1. chlorine-terminated silicon (111) surface with one Cl on each topmost atom, recoil ejection of SiCl from the surface, kick 50° from the outward normal at a random open azimuth to the group SiCl as a whole, which has 3 Si-Si bonds to the surface and whose Si lies 2.06 Å below the highest atom, 1.15 nm² cell at 0 K, one trajectory after a recoil of 8.811 eV: r2SCAN molecular dynamics F_restoring on SiCl at t = 175.3 fs 0.10 eV/Å, F_restoring on SiCl at t = 210.76 fs 0.12 eV/Å, F_restoring on SiCl at t = 243.68 fs 0.05 eV/Å